DFT (r2SCAN) run on tetragonal Pd2Cu (I4/mmm, No. 139) finished: interband ε2 (0.5 eV) = 54, interband ε2 (0.75 eV) = 50, interband ε2 (1 eV) = 40, interband ε2 (1.25 eV) = 28, interband ε2 (1.5 eV) = 24, interband ε2 (2 eV) = 16
DFT (r2SCAN) run on orthorhombic NbSnSb (Fddd, No. 70) finished: interband ε2 (3 eV) = 24, interband ε2 (5 eV) = 14
DFT (r2SCAN) run on orthorhombic Sc2Zn3Ga3 (Pmmm, No. 47) finished: interband ε2 (0.5 eV) = 37, interband ε2 (0.75 eV) = 28, interband ε2 (1 eV) = 24, interband ε2 (1.25 eV) = 23, interband ε2 (1.5 eV) = 25, interband ε2 (2 eV) = 29
DFT (r2SCAN) run on tetragonal Mg6PtGa (I4/mmm, No. 139) finished: interband ε2 (3 eV) = 6.7, interband ε2 (5 eV) = 2.4
DFT (r2SCAN) run on AgZn2 (C2/m) finished: interband ε2 (3 eV) = 13, interband ε2 (5 eV) = 2.6
DFT (r2SCAN) run on CaPd15Bi4 (P4/mmm) finished: interband ε2 (0.5 eV) = 85, interband ε2 (0.75 eV) = 45, interband ε2 (1 eV) = 35, interband ε2 (1.25 eV) = 29, interband ε2 (1.5 eV) = 28, interband ε2 (2 eV) = 34
DFT (r2SCAN) run on trigonal KYCu2P2 (P-3m1, No. 164) finished: interband ε2 (0.5 eV) = 0.08, interband ε2 (0.75 eV) = 0.46, interband ε2 (1 eV) = 0.70, interband ε2 (1.25 eV) = 0.02, interband ε2 (1.5 eV) = 0.88, interband ε2 (2 eV) = 16
DFT (r2SCAN) run on MnP-type nickel monosilicide finished: interband ε2 (0.5 eV) = 16, interband ε2 (0.75 eV) = 15, interband ε2 (1 eV) = 11, interband ε2 (1.25 eV) = 12, interband ε2 (1.5 eV) = 15, interband ε2 (2 eV) = 20